Computed values

B₄LuRh₄ (#137), r2SCAN-relaxed structure / r2SCAN + spin-orbit coupling / product ρλ of resistivity and mean free path (constant mean free path, along a): 13.9 ×10⁻¹⁶ Ω m² / product ρλ of resistivity and mean free path (constant mean free path, along c): 15.8 ×10⁻¹⁶ Ω m² / product ρλ of resistivity and mean free path (constant mean free path, from the conductivity's mean over directions): 14.4 ×10⁻¹⁶ Ω m²
CaSnZn (#186), r2SCAN-relaxed structure / DFT-PBEsol / product ρλ of resistivity and mean free path (constant mean free path, along a): 57.9 ×10⁻¹⁶ Ω m² / product ρλ of resistivity and mean free path (constant mean free path, along c): 114 ×10⁻¹⁶ Ω m² / product ρλ of resistivity and mean free path (constant mean free path, from the conductivity's mean over directions): 69.2 ×10⁻¹⁶ Ω m²
L10 IrNb, r2SCAN-relaxed structure / r2SCAN + spin-orbit coupling (remark: the lattice has imaginary phonons at 295 K in one or more functionals) / product ρλ of resistivity and mean free path (constant mean free path, along a): 5.83 ×10⁻¹⁶ Ω m² / product ρλ of resistivity and mean free path (constant mean free path, along c): 6.49 ×10⁻¹⁶ Ω m² / product ρλ of resistivity and mean free path (constant mean free path, from the conductivity's mean over directions): 6.04 ×10⁻¹⁶ Ω m²
YZn₅ (#191), r2SCAN-relaxed structure / LAK / product ρλ of resistivity and mean free path (constant mean free path, along a): 14.6 ×10⁻¹⁶ Ω m² / product ρλ of resistivity and mean free path (constant mean free path, along c): 13.4 ×10⁻¹⁶ Ω m² / product ρλ of resistivity and mean free path (constant mean free path, from the conductivity's mean over directions): 14.1 ×10⁻¹⁶ Ω m²
AgLuSn (#186), r2SCAN-relaxed structure / DFT-r2SCAN / product ρλ of resistivity and mean free path (constant mean free path, along a): 50.1 ×10⁻¹⁶ Ω m² / product ρλ of resistivity and mean free path (constant mean free path, along c): 112 ×10⁻¹⁶ Ω m² / product ρλ of resistivity and mean free path (constant mean free path, from the conductivity's mean over directions): 61.4 ×10⁻¹⁶ Ω m²
Pb (#225) / TASK (remark: not checked against measurements; the lattice has imaginary phonons at 295 K in one or more functionals) / product ρλ of resistivity and mean free path (constant mean free path): 8.29 ×10⁻¹⁶ Ω m²
Al₃B₂Ru₄ (#123), r2SCAN-relaxed structure / DFT-r2SCAN / product ρλ of resistivity and mean free path (constant mean free path, along a): 29.0 ×10⁻¹⁶ Ω m² / product ρλ of resistivity and mean free path (constant mean free path, along c): 14.3 ×10⁻¹⁶ Ω m² / product ρλ of resistivity and mean free path (constant mean free path, from the conductivity's mean over directions): 21.6 ×10⁻¹⁶ Ω m²
InNi₂Sc₂ (#127), r2SCAN-relaxed structure / DFT-HSE06 / product ρλ of resistivity and mean free path (constant mean free path, along a): 37.0 ×10⁻¹⁶ Ω m² / product ρλ of resistivity and mean free path (constant mean free path, along c): 11.7 ×10⁻¹⁶ Ω m² / product ρλ of resistivity and mean free path (constant mean free path, from the conductivity's mean over directions): 21.5 ×10⁻¹⁶ Ω m²
CaCu5-type Cu₅Y / RPBE (remark: not checked against measurements) / product ρλ of resistivity and mean free path (constant mean free path, along a): 14.0 ×10⁻¹⁶ Ω m² / product ρλ of resistivity and mean free path (constant mean free path, along c): 6.39 ×10⁻¹⁶ Ω m² / product ρλ of resistivity and mean free path (constant mean free path, averaged over directions): 10.0 ×10⁻¹⁶ Ω m²
PPd₅Zn (#123) / LAK (remark: not checked against measurements) / product ρλ of resistivity and mean free path (constant mean free path, along a): 17.2 ×10⁻¹⁶ Ω m² / product ρλ of resistivity and mean free path (constant mean free path, along c): 12.4 ×10⁻¹⁶ Ω m² / product ρλ of resistivity and mean free path (constant mean free path, averaged over directions): 15.3 ×10⁻¹⁶ Ω m²
boron carbide (B₁₃C₂), r2SCAN-relaxed structure / DFT-HSE06 / product ρλ of resistivity and mean free path (constant mean free path, along a): 24.2 ×10⁻¹⁶ Ω m² / product ρλ of resistivity and mean free path (constant mean free path, along c): 13.1 ×10⁻¹⁶ Ω m² / product ρλ of resistivity and mean free path (constant mean free path, from the conductivity's mean over directions): 18.8 ×10⁻¹⁶ Ω m²
C14 Laves phase Cu₃Mg₂Si, r2SCAN-relaxed structure / DFT-PBEsol / product ρλ of resistivity and mean free path (constant mean free path, along a): 20.4 ×10⁻¹⁶ Ω m² / product ρλ of resistivity and mean free path (constant mean free path, along c): 9.26 ×10⁻¹⁶ Ω m² / product ρλ of resistivity and mean free path (constant mean free path, from the conductivity's mean over directions): 14.6 ×10⁻¹⁶ Ω m²